First-principles data

Within r²SCAN+U, rhombohedral CoCr(BO3)2 (R-3, #148) is found to have a mean Bader basin volume (Co) of 7.2 Å³, a mean Bader basin volume (Cr) of 7.6 Å³, a mean Bader basin volume (B) of 1.4 Å³ and a mean Bader basin volume (O) of 10.9 Å³.